r2SCAN gives GdCo2B2 [I4/mmm] a modulus of rigidity (G) of 109 GPa, an elastic modulus of 264 GPa, a lateral contraction ratio ν of 0.21, a ρ of 8.21 g/cm3, a bulk modulus of 147 GPa and an elastic anisotropy (universal index) of 0.38.